## Mn3STe2 (space group Imm2), on the lattice of Zn3STe2
DFT-PBEsol results
calculated VBM–CBM gap: 0.0 eV

## hexagonal Pd3Al (space group P63/mmc)
hybrid DFT (HSE06) results
calculated VBM–CBM gap: 0.0 eV

## rhombohedral Ca4ZnS5 (space group R-3m)
mBJ results
calculated VBM–CBM gap: 3.4 eV

## orthorhombic TaAg2 (space group Immm)
hybrid DFT (HSE06) results
calculated VBM–CBM gap: 0.0 eV

## triclinic Ge2H7N3O2 (space group P-1)
rVV10 results
calculated VBM–CBM gap: 3.0 eV

## tetragonal Cd4Cu3 (space group I4/mmm)
DFT (LDA) results
calculated VBM–CBM gap: 0.0 eV

## monoclinic C20H8S2 (space group P21/c), external pressure of 3 GPa
SCAN+rVV10 results
calculated VBM–CBM gap: 2.0 eV

## orthorhombic KAgF2 (space group Pmma)
DFT-PBEsol results
calculated VBM–CBM gap: 0.9 eV

## beta-KrF2
HSE06+D3 results
calculated VBM–CBM gap: 5.3 eV

## cubic NiFe (space group Pm-3m)
WC results
calculated VBM–CBM gap: 0.0 eV

## monoclinic LaAlSe2 (space group Cm)
PBE0 results
calculated VBM–CBM gap: 1.4 eV

## monoclinic NiWO4 (space group P2/c), external pressure of 4 GPa
PBEsol+DMFT results
calculated VBM–CBM gap: 3.0 eV
experiment: NiWO4 (wolframite, P2/c) at ambient pressure: band gap 2.97 eV

## monoclinic Zr2CoGe (space group P21/m), ε_biax = -0.5% in the (010) plane
DFT-PBEsol results
calculated VBM–CBM gap: 0.0 eV

## tetragonal Ti2Fe (space group I4/mmm), ε_biax = +1.5% in the (110) plane
WC results
calculated VBM–CBM gap: 0.0 eV

## SnMn4Se2Te3 (space group I-4m2)
PBEsol+DMFT results
calculated VBM–CBM gap: 1.2 eV

## monoclinic MgCd2Te3 (space group Cc), [010] axis strained uniaxially by -0.5%
DFT (LDA) results
calculated VBM–CBM gap: 1.1 eV

## tetragonal PuNTe (space group P4/nmm), (001)-plane biaxial strain: +3%, cell clamped out of plane
HSE12 results
calculated VBM–CBM gap: 0.0 eV

## tetragonal ScSF (space group P4/nmm)
DFT-PBEsol results
calculated VBM–CBM gap: 0.5 eV

## rhombohedral Co2S3 (space group R-3c)
hybrid DFT (HSE06) results
remark: doubtful
calculated VBM–CBM gap: 0.6 eV

## tetragonal XeF2 (space group I4/mmm), [001] axis strained uniaxially by +0.75%
DD-PBE0 results
calculated VBM–CBM gap: 7.3 eV

## Cr4BC (space group I422), +1.6% biaxial strain in the (001) plane, other dimensions held
LDA (VWN) results
calculated VBM–CBM gap: 0.0 eV

## tetragonal Fe7Pd9 (space group I4/mmm), ε_biax = +0.5% in the (110) plane
DFT (r2SCAN) results
remark: not the ground state
calculated VBM–CBM gap: 0.0 eV

## tetragonal LiInGeS4 (space group I-4)
PBEsol+D3 results
calculated VBM–CBM gap: 2.5 eV

## orthorhombic NbPd6Cu (space group Amm2), ε_biax = +1% in the (010) plane
DFT-PBEsol results
calculated VBM–CBM gap: 0.0 eV

## cubic TiNbCo6 (space group Fm-3m)
hybrid DFT (HSE06) results
calculated VBM–CBM gap: 0.0 eV

## monoclinic SnPtS2Te2 (space group P2/m), at the lattice parameters of TiPtS2Te2
DFT (LDA) results
remark: doubtful: it relaxed to a cell whose proportions differ from the given one's by over 8%
calculated VBM–CBM gap: 0.0 eV

## monoclinic Sn3As2Se3Te3 (space group C2/m), at the lattice parameters of Sn3Sb2Se3Te3
hybrid DFT (HSE06) results
calculated VBM–CBM gap: 0.0 eV

## Y2MnZrS6 (space group R3), -0.8% biaxial strain in the (10-10) plane
DFT-PBEsol results
calculated VBM–CBM gap: 0.7 eV

## monoclinic Ag2AuIn4 (space group C2/m), at the lattice parameters of Pd2AuIn4
AM05 results
calculated VBM–CBM gap: 0.0 eV

## monoclinic Pt2SnGeSe2 (space group P21), ε_biax = -3% in the (001) plane
AM05 results
calculated VBM–CBM gap: 0.3 eV

## cubic LiAu2F4 (space group Fd-3m)
DFT (r2SCAN) results
calculated VBM–CBM gap: 0.0 eV

## Mo2In2C (space group P63/mmc), +2% biaxial strain in the (0001) plane
DFT (r2SCAN) results
calculated VBM–CBM gap: 0.0 eV